Calculated properties

Calculations on a two-dimensional structure of indium(III) chloride with rSCAN yield an ionization potential (IP) of 8.62 eV.
With PBEsol, we obtain for Co3Zn2 (space group #166) (ferromagnetic) an electronic DOS in a window of about ±0.4 eV centered on the Fermi energy of 0.949 states/eV per atom, a spin polarization near E_F of -54.85 % and a largest single-site spin moment (m_max) of 1.541 Bohr magnetons.